A Ga atom (bonded to 4 O; 2.88 Å from the defect) at interstitial H (charge -1; as a hydroxyl; nearest metals Zn at 2.4 Å, Ga at 2.6 Å, In at 2.6 Å, In at 2.7 Å and Ga at 2.9 Å) in amorphous InGaZnO4 of low density (5.24 g/cm³) was studied in DFT (r2SCAN) (remark: such values missed their lab check; a learned potential made the glass; metals trap two of the electrons, and in HSE06 such forms are almost never as stable as charge +1; the sign means little, as η is near 1), where its quadrupole coupling C_Q of ⁷¹Ga equals 12.4 MHz and its field-gradient asymmetry η equals 0.90.

A Ga atom (bonded to 4 O; 3.94 Å from the defect) at an O vacancy (charge +2; the missing O was bonded to 3 Ga; nearest metals Ga at 2.2 Å, Ga at 2.3 Å, Ga at 2.7 Å, Ga at 3.3 Å and Ga at 3.8 Å) in amorphous Ga2O3 was studied in LAK on r2SCAN geometries (remark: such values missed their lab check; a learned potential made the glass), where its quadrupole coupling C_Q of ⁷¹Ga equals -18.9 MHz.

A Ga atom (bonded to 4 O; 3.77 Å from the defect) at interstitial H (charge +1; as a hydroxyl; nearest metals Ga at 2.5 Å, Ga at 2.5 Å, Ga at 2.7 Å, Ga at 3.3 Å and Ga at 3.5 Å) in amorphous In-Ga-O with In:Ga = 1:2 was studied in DFT (r2SCAN) (remark: such values missed their lab check; a learned potential made the glass), where its quadrupole coupling C_Q of ⁷¹Ga equals -12.0 MHz and its field-gradient asymmetry η equals 0.52.

Within HSE06 on r2SCAN geometries, a Ga atom (neighbours O at 1.75, 1.78 and 1.82 Å; nearest metal Ga at 3.01 Å; 2.43 Å from the defect) at an O vacancy (charge +2; the missing O was bonded to 2 Ga and 2 Zn; nearest metals Ga at 2.2 Å, Ga at 2.4 Å, Zn at 2.5 Å, Zn at 2.7 Å and Ga at 3.0 Å) in amorphous Ga-Zn-O with Ga:Zn = 5:1 (remark: such values missed their lab check; a learned potential made the glass; includes a lasting rearrangement of the glass) is found to have a quadrupole coupling C_Q of ⁷¹Ga of 61.6 MHz and a field-gradient asymmetry η of 0.51.

Within LAK on r2SCAN geometries, a Ga atom (bonded to 4 O; 3.33 Å from the defect) at interstitial H (charge +1; as a hydroxyl; nearest metals Ga at 2.3 Å, Zn at 2.4 Å, Zn at 2.7 Å, Zn at 2.7 Å and Ga at 3.2 Å) in amorphous In-Ga-Zn oxide (In:Ga:Zn = 1:3:2) (remark: such values missed their lab check; a learned potential made the glass; the sign means little, as η is near 1) is found to have a quadrupole coupling C_Q of ⁷¹Ga of -16.5 MHz.

Within LAK on r2SCAN geometries, a Ga atom (bonded to 4 O; 3.24 Å from the defect) at an O vacancy (charge +2; the missing O was bonded to 1 In, 1 Ga and 2 Zn; nearest metals Zn at 2.3 Å, Zn at 2.3 Å, Ga at 2.9 Å, Ga at 3.2 Å and In at 3.7 Å) in amorphous multicomponent oxide with In, Ga and Zn cations in a mole ratio of 4:2:3 (remark: such values missed their lab check; a learned potential made the glass; includes a lasting rearrangement of the glass) is found to have a quadrupole coupling C_Q of ⁷¹Ga of 23.3 MHz.